Simulation summary

[GGA-PBEsol] MnFe2 (Cmme): lattice parameter a = 2.770 angstrom, b-axis lattice constant = 3.921 angstrom, length of lattice vector c = 11.87 angstrom, mass per unit volume = 8.587 g/cm³, average nearest-neighbor distance = 2.389 angstrom, shortest Fe nearest-neighbour distance = 2.400 angstrom
[LDA] In2MgGeO6 (P-6m2): lattice parameter a = 3.405 angstrom, length of lattice vector c = 11.46 angstrom, mass per unit volume = 6.096 g/cm³, average nearest-neighbor distance = 1.941 angstrom, shortest O nearest-neighbour distance = 1.767 angstrom, maximum first-shell O–neighbour separation r_max = 2.067 angstrom
[GGA-PBEsol] MoNbTi2S8 (C2/m), biaxially strained by -0.5% in the (100) plane: lattice parameter a = 11.45 angstrom, b-axis lattice constant = 6.839 angstrom, length of lattice vector c = 6.595 angstrom, mass per unit volume = 4.173 g/cm³, average nearest-neighbor distance = 2.409 angstrom, shortest Nb nearest-neighbour distance = 2.440 angstrom
[PBE+D3(BJ)] NbZrHfS6 (P3m1): lattice parameter a = 3.520 angstrom, length of lattice vector c = 17.17 angstrom, mass per unit volume = 5.002 g/cm³, average nearest-neighbor distance = 2.520 angstrom